low-density non-crystalline InGaZnO4 (mass density 5.24 g/cm³), O atom (bonded to 2 In and 2 Zn at 1.94 to 2.43 Å), non-defective cell, melt-quench realization 7
functional: r2SCAN meta-GGA
remark: such values missed their lab check; a learned potential made the glass
¹⁷O quadrupole coupling C_Q (eQV_zz/h): 2.29 MHz
electric-field-gradient (EFG) asymmetry η: 0.77